Simulation summary

According to HSE06, the TiZnO₃ (010) surface (Pna2₁) (t_film = 7.6 Å) has an ionization potential of 8.13 eV.
According to r2SCAN, the Ga₅P₄As (112̄0) surface (R3m) (t_film = 5.9 Å) has a CBM depth below vacuum of 4.87 eV.
At the PBEsol level, B20 AlPt (remark: doubtful) shows a near-Fermi-level density of states (DOS, window half-width ≈ 0.4 eV) of 0.177 states/eV per atom.
At the LDA level, the scheelite-type AgO₄I (001) surface (t_film = 5.8 Å) (remark: doubtful: this method may have relaxed the cell to another structure than the given one) shows an electron work function of 6.77 eV.
According to r2SCAN, SnSi₂Ge₃ (P3m1) has a near-Fermi-level density of states (DOS, window half-width ≈ 0.4 eV) of 0.052 states/eV per atom.
At the PBE level, a neutral Si vacancy (VSi) (site 1 of 3) in SnSiC₂ (P3m1) (supercell of 36 atoms) (remark: doubtful: the moment doesn't fit the electron count, so bands are partly filled on this k-mesh) shows a calculated largest energy gap near the Fermi level of 0.673 eV and a calculated energy gap between occupied and unoccupied states of 0.000 eV.
According to LDA, a sheet of CdSiCl6 (R3) (1 layer) has a CBM depth below vacuum of 3.84 eV.
At the PBEsol level, the (110) surface of LiH (Fm-3m) (9.8 Å film) shows a CBM depth below vacuum of 1.45 eV.